Calculated properties

K<sub>2</sub>SnTe<sub>5</sub> [#140] / Boltzmann equation in r²SCAN+rVV10 / mean lattice thermal conductivity at 300 K by the Boltzmann equation in r2SCAN: 0.76 W/(m K) / lattice thermal conductivity in its worst direction at 300 K by the Boltzmann equation in r2SCAN: 0.56 W/(m K) / ratio of the best direction's lattice thermal conductivity to the worst's at 300 K by the Boltzmann equation in r2SCAN: 2.08
ZrS<sub>3</sub> (zirconium trisulphide) [#11], temperature: 300 / Boltzmann equation in r²SCAN+rVV10 / mean lattice thermal conductivity at 300 K by the Boltzmann equation in r2SCAN: 12.35 W/(m K) / lattice thermal conductivity in its worst direction at 300 K by the Boltzmann equation in r2SCAN: 1.83 W/(m K) / ratio of the lattice thermal conductivity in r2SCAN with dispersion forces at 300 K in the best direction to that in the worst: 12.7 / mean width of the phonons, as a share of their frequency, in r2SCAN with dispersion forces at 300 K: 1.1 % / share of the lattice thermal conductivity that is tunnelling between modes at 300 K by the Boltzmann equation in r2SCAN: 1 %